{"compound": "FeGa₂Al₆", "space_group": "P6̄2m", "system": "parallel spin configuration", "method": "PBEsol+SOC", "N(E) within ~0.4 eV of E_F [states/eV per atom]": 0.343, "largest on-site spin moment [Bohr magnetons]": 0.407, "maximum absolute local orbital moment [Bohr magnetons]": 0.003}
{"compound": "FePt₂Mn", "space_group": "Pmmm", "method": "rVV10", "remark": "not the ground state", "Θ_D (elastic) [K]": 293.7}
{"compound": "Co₁₃Ir₃", "space_group": "P4/mmm", "method": "DFT-r2SCAN", "N(E) within ~0.4 eV of E_F [states/eV per atom]": 0.940, "spin polarisation of the electronic states near the Fermi level [%]": -70.91, "largest on-site spin moment [Bohr magnetons]": 2.105}
{"compound": "Ir3Rh3Pt2Al8", "space_group": "C2/m", "method": "MS1", "N(E) within ~0.4 eV of E_F [states/eV per atom]": 0.263}